DFT results

tetragonal VW2Cr (P4/mmm) was studied in DFT (r2SCAN), where its Re ε_r at 633 nm wavelength equals 4.4 and its ε_2 at 633 nm equals 28.

cubic IrGaGe (F-43m) was studied in DFT (r2SCAN), where its computed bandgap equals 0.00 eV.